When the (201) surface plane of BiSbS3 in Pnma, No. 62 (top layer S, then Bi, from the bulk band edges) is calculated with DFT-HSE06, the VBM depth below vacuum is 5.9 eV.

We ran DFT-r2SCAN on the (100) surface plane of double perovskite Ba2TmNbO6 (top layer O, then 2 Ba, from the bulk band edges) (remark: 4f levels left out) and found that its VBM depth below vacuum is 4.2 eV.